DFT results

Compound, Space group, Theory, Bulk modulus [GPa]
ordered Sn0.6Si0.4, I41/amd, PBEsol, 55
Pb4Cd2SnTe7, R3m, MACE-MPA-0 (machine-learned potential), 40
Sr2CaCu, P4mm, PBEsol, 21
MoWIrNi, Fmmm, PBEsol, 311